Computed values

When Mo substituting for Al at the Σ9 (221)[1-10] symmetric tilt grain boundary in CsCl-type NiAl (one solute atom per 0.74 nm²) is calculated with DFT-PBEsol (remark: not checked against measurements), the segregation energy from a substitutional site in bulk NiAl (negative if bound) (most stable site) is -0.82 eV.